Task: estimate the r2SCAN meta-GGA result for a Zn atom (with a share of the trapped electrons; neighbours O at 1.97, 2.09 and 2.10 Å; nearest metal Zn at 2.43 Å; 1.48 Å from the defect) at an O vacancy with one H 2.6 Å away (charge -1; as H on metal; the missing O was bonded to 4 Zn; the metals nearest to the vacant site are Zn at 1.5 Å, Zn at 1.6 Å, Zn at 1.8 Å, Zn at 2.1 Å and Zn at 3.5 Å) in amorphous GaZnO_x (Ga/Zn = 1/2) (remark: such values missed their lab check; a learned potential made the glass; metals trap two of the electrons, and in HSE06 such forms are almost never as stable as charge +1; the sign means little, as η is near 1).
Answer: ⁶⁷Zn C_Q -16.9 MHz and EFG asymmetry parameter η 0.97

Q: What does LAK on r2SCAN geometries give for a Zn atom (bonded to 4 O; 3.05 Å from the defect) at an O vacancy holding two H (charge +2; as one H on metal and a hydroxyl; the missing O was bonded to 1 Ga and 3 Zn; nearest metals Ga at 1.7 Å, Zn at 2.1 Å, Zn at 2.1 Å, Zn at 2.3 Å and Zn at 3.4 Å) in amorphous GaZnO_x (Ga/Zn = 1/5) (remark: such values missed their lab check; a learned potential made the glass)?
A: The ⁶⁷Zn C_Q is 25.2 MHz.